Task: estimate the PBE+D3(BJ) result for 2H-WSSe (+1% isotropic strain within the (0001) plane).
Answer: a 3.247 Å, lattice constant c 12.39 Å, crystallographic density Dx 8.652 g/cc, mean nearest-neighbour distance 2.458 Å, shortest bond length from S to its first coordination sphere 2.419 Å and longest S bond length in the first coordination shell 2.419 Å

Q: What does MACE-MPA-0 (machine-learned potential) give for TaWS₃Se (P3m1, No. 156) (remark: doubtful: it includes the strain energy of another functional's geometry)?
A: The E_f is -0.83 eV/atom.